Simulation summary

Formula, Case, Method, Remark, "log10(equilibrium coverage) of the molecularly adsorbed species at 250 °C, as a fraction of sites and with reactions neglected"
Ge(100)-(2×1):H with one H per dimer atom, "MoOCl4 adsorbed, 1.28 nm² supercell, gas pressure 10 Pa", transition-state theory on r2SCAN+rVV10, not checked against measurements; an electron probably moves on adsorption, -3.7
amorphous SiO2 with 4.1 OH per nm², "tris(tert-butoxy)(hydroxy)silane adsorbed on a full inhibitor layer of (dimethylamino)trimethylsilane (bound by SiMe3(NMe2) + H* → SiC3H9* + C2H7N; 2.8 per nm²), 1.45 nm² cell, gas at 10 Pa", transition-state theory on HSE06-D3(BJ)//r2SCAN+rVV10, not checked against measurements; one patch of a glass that a learned potential made; the slab has a lower form; with estimated vibrations, -8.9
pristine (100) surface of TiN, "trimethylgallium adsorbed on a full inhibitor layer of aniline (bound by aniline → C6H6N* + ½ H2; 4.5 per nm²), less one molecule per cell,, 1.78 nm² supercell, gas pressure 10 Pa", transition-state theory on r2SCAN+rVV10, not checked against measurements; with estimated vibrations, -5.0
bare Ru(0001) slab, "triisobutylaluminium adsorbed on a full inhibitor layer of butanethiol (bound by BuSH → C4H9S* + ½ H2; 5.7 per nm²), less one molecule per cell,, 1.57 nm² supercell, gas pressure 10 Pa", transition-state theory on optB88-vdW//r2SCAN+rVV10, not checked against measurements; with estimated vibrations, -5.2